First-principles data

## Rh<sub>2</sub>Ir in Immm
G0W0@r2SCAN results
τ<sub>e</sub> at 2 eV (G₀W₀): 3.6 fs
G0W0 electron inelastic scattering length at 2 eV: 4.8 nm
G0W0 electron inelastic scattering length at 5 eV: 2.4 nm
G0W0 hole lifetime at 2 eV: 3.2 fs
G0W0 hole inelastic mean free path at 2 eV: 1.9 nm

## AlGe<sub>2</sub> in Pmma, start: r²SCAN
G0W0@r2SCAN results
τ<sub>e</sub> at 2 eV (G₀W₀): 17.3 fs
G0W0 electron inelastic scattering length at 2 eV: 11.2 nm
G0W0 hole lifetime at 2 eV: 12.8 fs
G0W0 hole inelastic mean free path at 2 eV: 7.5 nm
G0W0 electron inelastic scattering length at 5 eV: 2.5 nm

## Hf<sub>4</sub>CN<sub>3</sub> in P-3m1, start: r²SCAN
G0W0@r2SCAN results
τ<sub>e</sub> at 2 eV (G₀W₀): 11.2 fs
G0W0 electron inelastic scattering length at 2 eV: 6.3 nm
G0W0 hole lifetime at 2 eV: 12.4 fs
G0W0 hole inelastic mean free path at 2 eV: 5.7 nm
G0W0 electron inelastic scattering length at 5 eV: 1.1 nm

## Mo2I in P-3m1
G0W0@r2SCAN results
τ<sub>e</sub> at 2 eV (G₀W₀): 4.0 fs
G0W0 electron inelastic scattering length at 2 eV: 1.9 nm
G0W0 electron inelastic scattering length at 5 eV: 1.1 nm
G0W0 hole lifetime at 2 eV: 5.2 fs
G0W0 hole inelastic mean free path at 2 eV: 1.8 nm

## CaY2S3 in P63/mmc, start: r²SCAN
G0W0@r2SCAN results
τ<sub>e</sub> at 2 eV (G₀W₀): 4.3 fs
G0W0 electron inelastic scattering length at 2 eV: 1.9 nm
G0W0 electron inelastic scattering length at 5 eV: 0.4 nm

## In<sub>3</sub>Sn in Pm-3m
G0W0@r2SCAN results
τ<sub>e</sub> at 2 eV (G₀W₀): 10.8 fs
G0W0 electron inelastic scattering length at 2 eV: 15.9 nm
G0W0 electron inelastic scattering length at 5 eV: 3.0 nm
G0W0 hole lifetime at 2 eV: 11.7 fs
G0W0 hole inelastic mean free path at 2 eV: 14.6 nm

## WRe<sub>3</sub>C<sub>2</sub> in P-6m2
G0W0@r2SCAN results
τ<sub>e</sub> at 2 eV (G₀W₀): 12.3 fs
G0W0 electron inelastic scattering length at 2 eV: 7.9 nm
G0W0 electron inelastic scattering length at 5 eV: 1.0 nm
G0W0 hole lifetime at 2 eV: 11.5 fs
G0W0 hole inelastic mean free path at 2 eV: 3.4 nm

## Ag<sub>3</sub>CdIn<sub>4</sub> in I4/mmm, start: r²SCAN
G0W0@r2SCAN results
τ<sub>e</sub> at 2 eV (G₀W₀): 13.4 fs
G0W0 electron inelastic scattering length at 2 eV: 18.8 nm
G0W0 hole lifetime at 2 eV: 12.4 fs
G0W0 hole inelastic mean free path at 2 eV: 14.7 nm
G0W0 electron inelastic scattering length at 5 eV: 4.6 nm